Simulation summary

V8AlGe2 (C2/m) by r2SCAN => formation energy -0.28 eV per atom
O<sub>12</sub>Pa<sub>3</sub>Rb<sub>4</sub>U (#229) by r2SCAN => formation energy -3.31 eV per atom
AgCl<sub>2</sub>F<sub>4</sub>Pd (#2) by r2SCAN => formation energy -1.09 eV per atom
YTiBO5 (C2/c) by r2SCAN => formation energy -3.28 eV per atom
Ca<sub>6</sub>CuIn<sub>5</sub> (#65) by r2SCAN => formation energy -0.47 eV per atom
C<sub>4</sub>H<sub>8</sub>BrNO<sub>2</sub> (#19) by r²SCAN+rVV10 => formation energy -0.46 eV per atom
IKO<sub>6</sub>Sr<sub>2</sub> (#14) by r2SCAN => formation energy -1.94 eV per atom
HgI<sub>4</sub>Na<sub>2</sub> (#227) by r²SCAN+rVV10 => formation energy -0.95 eV per atom
Al<sub>2</sub>CaPd<sub>2</sub> (#139) by r2SCAN => formation energy -0.78 eV per atom
EuIn<sub>2</sub>Sn (#123) by r2SCAN => formation energy -0.50 eV per atom
AlClSe (#12) by r²SCAN+rVV10 => formation energy -1.37 eV per atom
BaLa2Mg2In2 (R-3m) by r2SCAN => formation energy -0.39 eV per atom
Fe<sub>4</sub>GaSc (#216) by r2SCAN => formation energy -0.09 eV per atom
La2CoCu3Ge4 (P-4m2) by r2SCAN => formation energy -0.54 eV per atom
CoSe<sub>2</sub>Ti<sub>3</sub>Zr<sub>3</sub> (#189) by r2SCAN => formation energy -0.79 eV per atom
In<sub>8</sub>La<sub>2</sub>Ru (#123) by r2SCAN => formation energy -0.49 eV per atom
Mg<sub>2</sub>Sc<sub>2</sub>Y<sub>3</sub> (#65) by r2SCAN => formation energy 0.02 eV per atom
CdNa<sub>2</sub>Se<sub>4</sub>U (#10) by r²SCAN+rVV10 => formation energy -1.30 eV per atom
O<sub>16</sub>PrV<sub>4</sub>Y<sub>3</sub> (#21) by r2SCAN => formation energy -3.27 eV per atom
Au<sub>2</sub>Ga<sub>3</sub>Sr<sub>2</sub> (#12) by r2SCAN => formation energy -0.59 eV per atom
Ga<sub>2</sub>Ni<sub>3</sub>Sc (#191) by r2SCAN => formation energy -0.50 eV per atom
H<sub>2</sub>I<sub>2</sub>S (#14) by r²SCAN+rVV10 => formation energy -0.10 eV per atom
BiCr<sub>2</sub>CuO<sub>8</sub> (#119) by r²SCAN+U => formation energy -1.43 eV per atom
Ag<sub>2</sub>BiF<sub>8</sub>Sr (#2) by r2SCAN => formation energy -2.43 eV per atom
AuGe<sub>2</sub>LaPd (#129) by r2SCAN => formation energy -0.79 eV per atom
Br<sub>6</sub>CdCuTl<sub>2</sub> (#87) by r²SCAN+rVV10 => formation energy -0.79 eV per atom
RuSn<sub>4</sub>Sr (#140) by r2SCAN => formation energy -0.30 eV per atom
Zr4CNS2 (P-3m1) by r2SCAN => formation energy -1.69 eV per atom
As<sub>3</sub>Fe<sub>2</sub>Te (#6) by r2SCAN => formation energy -0.07 eV per atom
Cs2NdSmSe4 (P2/m) by r²SCAN+rVV10 => formation energy -2.03 eV per atom
TlCdAlF6 (Imma) by r2SCAN => formation energy -3.00 eV per atom
La<sub>3</sub>O<sub>3</sub>Se (#148) by r2SCAN => formation energy -3.28 eV per atom